DFT results

crystal & case & theory & remark & ν̃_harm of the band's lowest-wavenumber component [cm-1] & highest harmonic frequency in the band [cm-1] \\
\hline
hydroxylated α-cristobalite SiO$_2$(101) (single silanols, 4.9 OH/nm²) & band of the umbrella of CH3 bonded to C (6 modes per cell) at the reacting site after the step O-H* + Hf(OiPr)4 → O-Hf(OiPr)3* + iPrOH, 1.6 nm² cell & r²SCAN+rVV10 & such values missed their lab check in r2SCAN+rVV10; the product may have lower forms & 1378 & 1398 \\